[r2SCAN-D4//ωB97X-D3(BJ)] gas-phase reaction between Sn(CH3)4 and GeH2 yielding the insertion product Sn(GeH2CH3)(CH3)3 (remark: the same calculation in ωB97M-V missed its lab check on activation energies): enthalpy of the singlet transition state relative to the separated reactants at 298 K = -17.7 kJ mol⁻¹
[ωB97M-V//r2SCAN+rVV10] AsH3 over hydroxylated h-La2O3(0001) (hexagonal, 10.0 OH per nm²), molecular adsorbate, areal density 0.83 nm⁻² (remark: not checked against measurements; one of several forms of this termination; the surface is metastable, as it has a lower form; a bond of the surface opens): electronic adsorption energy ΔE_ads, exothermic negative = -0.38 eV
[r2SCAN-D4/SMD//B3LYP-D4 with 12 explicit outer waters] the aqueous equilibrium [TeO(HO2)2(OH)3]⁻ ⇌ [TeO2(HO2)2(OH)2]²⁻ + H⁺, ligand, in any protonation state: peroxide (remark: the same calculation in ωB97M-V/SMD missed its lab check; the method's mean absolute error on like measurements is 2.6 log units): acid dissociation exponent at 25 °C = 8.2
[hybrid DFT (HSE06)] O vacancy with extra NH, near the a-SiO2/a-InGaZnO4 interface, z = 1.6 Å into amorphous SiO2, with z = 0 at interface 1 (remark: one site in one model; the passivant doesn't stay bonded at the defect; not checked against measurements): E_bind (>0 = bound) relative to free NH•, charge +2 before and after = 0.73 eV, energy released on binding a free NH radical with the Fermi level at the top of the amorphous InGaZnO4 valence band = 0.73 eV
[DFT (r2SCAN)] gallium(III) nitride (GaN), S_N–V_N complex, charge +1, C1 symmetry, local vibrational mode: the highest of 3, in a phonon gap (remark: its lab check passed, but had no case like this): Δω_harm (³²S → ³⁴S, defect S atom) = -9.1 1/cm
[hybrid DFT (HSE06)] Al-for-Sn substitution in a freestanding monolayer of SnO: stable charge state at midgap Fermi level = 1 e, maximum stable defect charge q_max = 1 e, smallest stable q (signed) = -1 e
[rev-vdW-DF2] Al(CH3CH(CH2)CH3)3 adsorbed on Al/Sc-terminated Al3Sc(111) precovered with 2.5 (Cp) per nm², 2.03 nm² cell (remark: this method missed its lab check on clean surfaces): adsorbate binding energy (negative = attractive) = -1.13 eV
[hybrid DFT (HSE06)] baddeleyite-type hafnia, Ti_Hf–N_i complex, total spin moment of 1 μB in the -2 charge state and 0 μB in the -3 charge state, with a metastable structure in the -2 charge state (remark: one charge is never the lowest (negative U); the same atoms are lower as another defect; such barriers missed their lab check, and real ones can be far lower): classical barrier for electron capture at charge state -2 (configuration-coordinate diagram) = 0.42 eV, electron capture barrier from Marcus theory (initial charge state -2) = 0.19 eV
[r2SCAN+rVV10] short-circuited Ag(111)/HfO2(111)/Ag(111) capacitor with the film in the ferroelectric Pca2_1 phase, 6 cation planes thick, fcc Ag strained to fit the film, abrupt single-domain model, polarization counted from cubic fluorite, at the interface that the polarization points away from (remark: not checked against measurements; the electrode is strained by up to 7.0%; an electrode reconstructed): d_int (last cation plane of the film to first plane of the electrode) = 3.50 Å, out-of-plane buckling of the electrode's atomic layer adjacent to the film = 1.79 Å, area-normalized Bader charge of the adjacent half-electrode = 1.04 e/nm², average net charge on the film's outermost oxygen atoms from Bader analysis = -1.29 e, max. height of film O above the film's terminating cation layer = 1.17 Å
[hybrid DFT (HSE06)] one F atom replacing one O atom in amorphous In-Ga oxide (In:Ga atomic ratio 1:5), at the oxygen site bound to gallium at 1.84 and 1.87 Å and to indium at 2.09 Å before defect formation (remark: a learned potential made the glass; not checked against measurements; one site in one model; one of its charges may have a lower form; includes a lasting rearrangement of the glass): (1+/1-) defect level below the bottom of the conduction band = -0.58 eV
[DFT (r2SCAN)] amorphous indium gallium zinc oxide with an atomic ratio of In:Ga:Zn = 4:2:3, Zn atom (with a share of the trapped electrons; neighbours O at 1.93, 2.00 and 2.08 Å; nearest metal In at 2.52 Å; 1.8 Å from the defect) at an O vacancy with one H 2.7 Å away (charge -1; as H on metal; the missing O was bonded to 1 In, 1 Ga and 1 Zn; the metals nearest to the vacant site are Zn at 1.8 Å, In at 1.8 Å, In at 2.8 Å, In at 2.9 Å and Ga at 3.1 Å) (remark: not checked against measurements; a learned potential made the glass; metals trap two of the electrons, and in HSE06 such forms are almost never as stable as charge +1; without the cell's charged background, about 0.2 eV higher per unit of positive charge; with the core hole its sign may differ): initial-state contribution to the Zn 1s binding energy shift from the average over Zn atoms in the defect-free film = 0.27 eV, initial-state Zn 1s core-level binding energy shift relative to the same atom in the defect-free structure = 0.44 eV
[r2SCAN on HSE06 geometries] gallium(III) arsenide (GaAs), point defect Sn_As, charge 0, spin 1/2, about C1 symmetry, nucleus: As with 4 Ga at 2.45 to 2.47 Å, 3.99 Å from the atom with the most spin (remark: probably depends on the cell's size; sensitive to the k-mesh; rough, as it's sensitive to the k-mesh): quadrupole coupling constant e²qQ/h of ⁷⁵As = -4.70 MHz
[HSE06 on r2SCAN geometries] gallium zinc oxide (amorphous, 5 Ga per 1 Zn), Ga atom (bonded to 6 O; 3.66 Å from the defect) at an O vacancy (charge 0; the missing O was bonded to 3 Ga; nearest metals Ga at 1.4 Å, Ga at 1.6 Å, Ga at 2.0 Å, Ga at 2.8 Å and Zn at 3.1 Å) (remark: such values missed their lab check; a learned potential made the glass): ⁷¹Ga quadrupole coupling C_Q (eQV_zz/h) = 21.7 MHz
[LAK on r2SCAN geometries] amorphous In-Ga-Zn oxide (In:Ga:Zn = 1:3:6), 7 In atoms, defect-free, quenched sample 5 (remark: such values missed their lab check, which had only other elements; a learned potential made the glass): mean absolute C_Q(¹¹⁵In) (all sites) = 204 MHz, mean abs(C_Q) of ¹¹⁵In (3 sites, In–O CN = 5) = 205 MHz, mean abs(C_Q) of ¹¹⁵In (4 sites, In–O CN = 6) = 203 MHz
[PBEsol ΔSCF on r2SCAN+rVV10 geometries] W(110) with half a monolayer of O adsorbed at three-fold hollows in a (2×1) pattern, Cl atom (bonded to 3 W of the surface) of the adsorbed product of the step MoO2Cl2 → MoO2Cl* + Cl*, 0.88 nm⁻² coverage (remark: not checked against measurements; the product may have lower forms): ΔBE(Cl 2p3/2) vs. Cl bonded to Mo in MoO2Cl2(g) (adsorbate-free surface work function Φ added) = -2.14 eV
[r2SCAN + transition-state theory] hydrogen interstitial (H_i) in a-In-Ga-Zn-O with In:Ga:Zn = 2:1:1, 171-atom cell, configuration 6 (remark: a learned potential made the glass; not checked against measurements): DH/DD at 100 °C = 2.4, DH/DD at 200 °C = 2.0, DH/DD at 300 °C = 1.8
[DFT (PBEsol)] a (100) superlattice of rutile TiO2 and SnO2, 7 and 1 cation planes in turn, stress-free, space group P2, the ideal rutile cell's axes, single domain at 0 K and fixed strain (remark: the same calculation in r2SCAN+rVV10 missed its lab check; the rutile cell can't hold a distortion that may lower it; functionals disagree on whether it's polar; the cell is polar, so this may be a frozen ferroelectric's response; undoped rutile TiO2 comes out much too soft): Tr(ε_static)/3 = 202, cross-plane static dielectric constant κ = 74.3, static εr (E ∥ a) = 74.3, static dielectric constant along b = 145, static permittivity εc = 387
[r2SCAN+rVV10] wurtzite Al0.67Sc0.33N(0001) thin-film capacitor with its top and bottom Mo(110) electrodes shorted together, 8 cation planes thick, ordered alloy with zigzag chains of the rarer cation, bcc Mo strained to fit the film, abrupt single-domain model, polarized from bottom to top, with one N vacancy in the outermost layer at the bottom interface, one per 83 Å², neutral cell, planes counted from the interface that the polarization points away from (remark: not checked against measurements): layer-averaged cation Bader charge (cation layer 1) = 2.07 e, layer-averaged cation Bader charge (cation layer 2) = 2.23 e, layer-averaged cation Bader charge (cation layer 3) = 2.23 e, layer-averaged cation Bader charge (cation layer 4) = 2.22 e, layer-averaged cation Bader charge (cation layer 5) = 2.23 e, layer-averaged cation Bader charge (cation layer 6) = 2.23 e
[r2SCAN on HSE06 geometries] hafnium orthosilicate (HfSiO4) (I4_1/amd), B_Si–N_O complex, charge +3, spin 1/2, about C1 symmetry, nucleus: Hf with 8 O at 2.00 to 2.43 Å, 3.32 Å from the atom with the most spin: integrated spin magnetization in the atom's Voronoi volume = 0.016 electrons
[PBEsol at r2SCAN's lattice] zinc(II) selenide (ZnSe), N_Se–V_Se complex, charge -1, Cs symmetry, local vibrational mode: the 2nd highest of 4 (remark: the structure may be metastable in r2SCAN): harmonic wavenumber for a supercell of 64 lattice sites with single-k-point sampling = 519 1/cm
[r2SCAN+rVV10] glassy SiO_x at x = 1.5 (Si44O66 structural model), reaction Si-Si + HCl → Si-Cl + H-Si of one molecule with one Si-Si bond, selected typical bond: 2.37 Å, target Si coordination: 3 O and 1 Si, leaving Si coordination: 2 O and 2 Si, angles to the bond at the leaving atom: 99°, 109°, 117° (remark: the glass is a bond-switching model): computed HOMO–LUMO gap at Γ of the initial molecule-free cell = 3.39 eV, computed Γ-point band gap of the supercell in the pre-reaction complex = 3.42 eV, computed band gap Eg at Γ for the transition structure = 3.26 eV, computed HOMO–LUMO gap of the product cell at Γ = 3.37 eV
[hybrid DFT (HSE06)] wurtzite AlN (P63mc), Be on Al's site next to Li on Al's site, charge -1, spin 1, about C1 symmetry, nucleus: Al with 4 N at 1.88 to 1.89 Å, 1.89 Å from the atom with the most spin (remark: the isotropic part lacks core polarization): smallest-magnitude principal value of the ²⁷Al hyperfine tensor = -13.7 MHz, principal ²⁷Al hyperfine coupling of second-largest magnitude = -15.3 MHz, principal ²⁷Al hyperfine coupling of largest magnitude = -15.7 MHz
[DFT (r2SCAN)] ScAl (Pm-3m), vacancy-assisted Li migration, Sc-site substitutional–vacancy pair, vacancy also on the Sc site (remark: not checked against measurements; the whole cell distorts, so it may depend on the cell's size; an upper bound; activation energies built on it missed their lab check): 3D migration barrier = 1.76 eV, highest transition-state energy among the impurity hops, referenced to the ground-state impurity–vacancy complex = 1.20 eV
[DFT (PBEsol)] Ba+Ta co-substituted ZrO2 with the tetragonal P42/nmc structure (cation-site fractions: 6.25% Ba, 12.5% Ta), fully relaxed, single Zr26Ta4Ba2O64 SQS (remark: the same calculation in r2SCAN+rVV10 missed its lab check; the tetragonal cell is distorted, and is tetragonal only on average): energy referenced to the polar Pca21 structure = -15.3 meV per formula unit
[r2SCAN on HSE06 geometries] alpha-Al2O3 (R-3c), vanadium (V, which isn't a vacancy) on Al's site, charge -1, spin 3/2, about C3 symmetry, nucleus: O with 3 Al at 1.81 to 1.96 Å and 1 V at 2.08 Å, 2.08 Å from the atom with the most spin, mean of 3 alike: nuclear quadrupole coupling constant of ¹⁷O = 2.38 MHz, integrated spin magnetization in the atom's Voronoi volume = 0.037 electrons
[binary-encounter-Bethe (BEB) theory on G0W0 levels//ωB97X-D3(BJ)] gaseous InO, name: indium monoxide (remark: not checked against measurements): σ_ion (total, electron impact, 10 eV) = 0.0979 Å², σ_ion (total, electron impact, 12 eV) = 0.500 Å², σ_ion (total, electron impact, 15 eV) = 1.31 Å², σ_ion (total, electron impact, 20 eV) = 2.48 Å², σ_ion (total, electron impact, 30 eV) = 4.04 Å², σ_ion (total, electron impact, 50 eV) = 5.61 Å²
[r2SCAN+rVV10] bare Mo(110), band of the symmetric Mo-C stretch of CH3 bonded to three Mo (one mode per cell) at the reacting site after the step AlMe3 → AlMe2* + Me*, 1.1 nm² cell (remark: the product may have lower forms): ⟨d⟩ of the stretching bonds = 2.345 Å, Cartesian spring constant between the bonded atoms along the internuclear axis = 3.7 eV/Å²
[TASK] V_Ga near the interface of Al2SiO5 with the (0001) face of GaN, 4.1 Å into GaN from interface 2, N-polarity (000-1) face of GaN touching Al2SiO5, 4 bonds to N (remark: one site in one model; a metastable level in HSE06; the defect moves or rebonds away from this site; not converged with the cell's size; the same calculation in HSE06 missed its lab check): +3/+1 CTL relative to the GaN VBM = 0.23 eV, +2/+1 CTL relative to the GaN VBM = 0.16 eV
[HSE06 on r2SCAN+rVV10 geometries] Ruddlesden-Popper-type Ba3Hf2O7, (001) orientation, film under -2% biaxial strain, in Ccce (remark: not checked against measurements; its symmetry isn't settled): computed band gap = 5.2 eV
[DFT (r2SCAN)] amorphous In-Ga-Zn oxide (In:Ga:Zn = 1:1:2), Zn atom (bonded to 4 O; 3.49 Å from the defect) at an O vacancy holding two H (charge +2; as one H on metal and a hydroxyl; the missing O was bonded to 2 In and 2 Zn; nearest metals Zn at 1.9 Å, In at 2.2 Å, In at 2.5 Å, Zn at 2.6 Å and Ga at 3.3 Å) (remark: not checked against measurements; a learned potential made the glass; without the cell's charged background, about 0.2 eV higher per unit of positive charge; with the core hole its sign may differ): initial-state contribution to the Zn 1s binding energy shift from the average over Zn atoms in the defect-free film = -0.49 eV, initial-state Zn 1s core-level binding energy shift relative to the same atom in the defect-free structure = 0.06 eV
[DFT (LDA)] rocksalt-structured MgO/CaO superlattice with (111) interfaces, 2/2 cation-layer stacking, stress-free, R-3m symmetry, apc ≤ bpc ≤ cpc (remark: the same calculation in r2SCAN+rVV10 missed its lab check): ω_soft (E ∥ a) = 310 1/cm, frequency of the soft mode polarized along b = 310 1/cm, ω_soft (E ∥ c) = 310 1/cm, ratio of the soft-mode dielectric strength to the ionic permittivity along a = 0.24, soft-mode dielectric strength normalised to the sum over all polar phonons (E ∥ b) = 0.24, soft-mode share of the c-axis lattice permittivity = 0.24
[PBEsol ΔSCF on HSE06+D3(BJ) geometries] amorphous HfO2 on monolayer MoS2, O atom (bonded to 3 Hf at 1.97 to 2.07 Å; 2.5 Å from the defect's centre; 6.5 Å into the amorphous HfO2 from the other interface) at an O vacancy (charge 0; 5.1 Å into the amorphous HfO2 from the interface) in a stack (remark: atoms' shifts narrowly missed their lab check; one small model of the interface): O 1s core-level shift with respect to the mean binding energy in the interior of a-HfO2 without the defect = 0.16 eV, initial-state component of the O 1s binding-energy shift, referenced to the average peak position inside the pristine a-HfO2 = 0.14 eV, O 1s binding energy shift arising from final-state effects, relative to the average line inside the amorphous HfO2 in the absence of the defect = 0.02 eV